First-principles data

Calculations on NbRu2Pt (P4/mmm) (+3.38% shear strain between [100] and [001]) with r²SCAN yield a mean NN distance of 2.699 Å, a smallest first-neighbour distance of ruthenium of 2.699 Å and a distance from ruthenium to the furthest atom in its first coordination sphere of 2.792 Å. Calculations on Ag2TeBr6 (R-3) (in the unit cell of Ag2TeCl6) with r²SCAN+D3(BJ) yield a mean NN distance of 2.697 Å and a mean distance d_avg of the 3 nearest atoms from the Br site of 2.773 Å. Calculations on tetragonal silicon(IV) sulfide (under biaxial strain of +1.6% in the (110) plane, other dimensions fixed) with r²SCAN yield a mean NN distance of 2.141 Å, a smallest first-neighbour distance of sulfur of 2.141 Å and a distance from sulfur to the furthest atom in its first coordination sphere of 2.142 Å. With r²SCAN, we obtain for VIrO4 (Cmmm) (in the unit cell of RuIrO4) a mean NN distance of 1.945 Å and a mean distance d_avg of the 6 nearest atoms from the V site of 1.958 Å. With HSE, we obtain for Cs4BaSr3Bi4 (I-42m) (under biaxial strain of +1.6% in the (001) plane, other dimensions fixed) a mean NN distance of 3.603 Å, a smallest first-neighbour distance of barium of 3.517 Å and a distance from barium to the furthest atom in its first coordination sphere of 3.517 Å. With r²SCAN+D3(BJ), we obtain for LuBrI2 (P21/m) (under biaxial strain of +1.5% in the (010) plane, other dimensions fixed) a mean NN distance of 2.937 Å, a smallest first-neighbour distance of iodine of 2.995 Å and a distance from iodine to the furthest atom in its first coordination sphere of 3.030 Å. With HSE, we obtain for PbS2 (I4/mcm) (+3.6% uniaxial strain along [100], other dimensions held) a mean NN distance of 2.418 Å, a smallest first-neighbour distance of sulfur of 2.078 Å and a distance from sulfur to the furthest atom in its first coordination sphere of 2.078 Å. With r²SCAN, we obtain for Cu2SnSeTe2 (Cmc21) (in the unit cell of Cu2GeSeTe2) a mean NN distance of 2.445 Å and a mean distance d_avg of the 4 nearest atoms from the Sn site of 2.673 Å. Calculations on CaZn3Al (I4mm) (in the unit cell of SrZn3Al) with r²SCAN yield a mean NN distance of 2.726 Å and a mean distance d_avg of the 16 nearest atoms from the Ca site of 3.403 Å. Calculations on Au4H4SeS3 (Cm) (-2.4% biaxial strain in the (100) plane, other dimensions held) with r²SCAN+D3(BJ) yield a mean NN distance of 1.695 Å, a smallest first-neighbour distance of gold of 2.300 Å and a distance from gold to the furthest atom in its first coordination sphere of 2.411 Å. With r²SCAN, we obtain for Cu2Zn3 (R-3m) (in the unit cell of Pd2Zn3) a mean NN distance of 2.563 Å and a mean distance d_avg of the 14 nearest atoms from the Cu site of 2.810 Å. Calculations on Cs2K2OBr2 (I4/mmm) (in the unit cell of Cs2K2OI2) with HSE yield a mean NN distance of 2.995 Å and a mean distance d_avg of the 9 nearest atoms from the Br site of 3.839 Å. With r²SCAN, we obtain for Cu2CdGeTe4 (I-42m) (in the unit cell of Cu2CdSnTe4) a mean NN distance of 2.662 Å and a mean distance d_avg of the 4 nearest atoms from the Ge site of 2.684 Å. With r²SCAN+rVV10, we obtain for VPb2Br6 (C2/m) (in the unit cell of VPb2I6) a mean NN distance of 2.816 Å and a mean distance d_avg of the 3 nearest atoms from the Br site of 2.966 Å. With r²SCAN, we obtain for SnGe5N8 (F-43m) (under biaxial strain of +1.6% in the (001) plane, other dimensions fixed) a mean NN distance of 1.977 Å, a smallest first-neighbour distance of tin of 2.042 Å and a distance from tin to the furthest atom in its first coordination sphere of 2.042 Å. Calculations on L12 Ni3Fe (under biaxial strain of +2.4% in the (001) plane, other dimensions fixed) with r²SCAN yield a mean NN distance of 2.515 Å, a smallest first-neighbour distance of nickel of 2.515 Å and a distance from nickel to the furthest atom in its first coordination sphere of 2.544 Å. Calculations on MgY4Se7 (Cm) (+3% uniaxial deformation along [010], cell otherwise fixed) with GGA-PBEsol yield a mean NN distance of 2.783 Å, a smallest first-neighbour distance of magnesium of 2.681 Å and a distance from magnesium to the furthest atom in its first coordination sphere of 2.798 Å. With r²SCAN, we obtain for GaAlN2 (P4/nmm) (sheared by +1.5% between the [110] and [001] axes) a mean NN distance of 2.025 Å, a smallest first-neighbour distance of aluminum of 1.994 Å and a distance from aluminum to the furthest atom in its first coordination sphere of 2.067 Å. Calculations on Ba2Zn3 (R-3m) (in the unit cell of Ba2Au3) with r²SCAN yield a mean NN distance of 3.158 Å and a mean radius of the first coordination shell around the zinc site of 3.104 Å. Calculations on low quartz (silicon(IV) oxide) (+1.5% uniaxial deformation along [0001], cell otherwise fixed) with r²SCAN yield a mean NN distance of 1.613 Å, a smallest first-neighbour distance of silicon of 1.613 Å and a distance from silicon to the furthest atom in its first coordination sphere of 1.617 Å. With r²SCAN+D3(BJ), we obtain for TiZrS3Se (Cm) (in the unit cell of HfZrS3Se) a mean NN distance of 2.502 Å and a mean distance d_avg of the 6 nearest atoms from the Ti site of 2.510 Å. Calculations on MgPbSn4Se6 (P2/m) (sheared by +1.2% between the [001] and [010] axes) with r²SCAN yield a mean NN distance of 2.891 Å, a smallest first-neighbour distance of magnesium of 2.794 Å and a distance from magnesium to the furthest atom in its first coordination sphere of 2.902 Å. Calculations on HgZn4SeTe4 (Cm) (+1.5% biaxial strain in the (001) plane, other dimensions held) with HSE yield a mean NN distance of 2.633 Å, a smallest first-neighbour distance of tellurium of 2.674 Å and a distance from tellurium to the furthest atom in its first coordination sphere of 2.848 Å. With r²SCAN, we obtain for Ga5P3As2 (I-4m2) (in the unit cell of In5P3As2) a mean NN distance of 2.582 Å and a mean distance d_avg of the 4 nearest atoms from the Ga site of 2.593 Å.